DFT results

Crystal & Symmetry & System & Theory & Remark & Theoretical band gap [eV] & expt. \\
\hline
monoclinic ordered Ta0.5Nb0.5N & C2, #5 & uniaxially strained by -3.6% along [100], zero transverse strain & WC & - & 0.28 & - \\
tetragonal TiTaO4 & P-42_1m, #113 & - & DFT-PBEsol & - & 0.00 & - \\
rhombohedral ordered AlTe0.5Se0.5 & R3m, #160 & - & HSE06@PBE & - & 1.44 & - \\
tetragonal NaGa4 & I4/mmm, #139 & [001] axis strained uniaxially by +1% & DFT (LDA) & - & 0.00 & - \\
orthorhombic PtCuAsS2 & Cmc2_1, #36 & - & DFT-PBEsol & - & 0.00 & - \\
Ge3Si3N8 & C2 & -1.5% biaxial strain in the (001) plane & r2SCAN+D3(BJ) & - & 3.67 & - \\
MgSn5O6 & P4mm & - & HSE06@PBE & - & 1.13 & - \\
rocksalt indium(III) nitride & Fm-3m, #225 & P = 10 GPa & revPBE & doubtful: the gap is so narrow that the bands may be crossed or inverted & 0.13 & InN (phase not stated) at ambient pressure: band gap 0.7 eV (approximate, revised value) \\
SrLa2TiO6 & R32 & - & BLYP & - & 2.18 & - \\
monoclinic TaNb7C4N4 & C2, #5 & +2.4% biaxial strain in (001), no Poisson relaxation & DFT (r2SCAN) & - & 0.00 & - \\
hexagonal Cs2ZrPCl & P-6m2, #187 & - & revTPSS & - & 0.00 & - \\
rhombohedral CdZnSn2O6 & R3, #146 & - & PBE0@PBE & - & 3.38 & - \\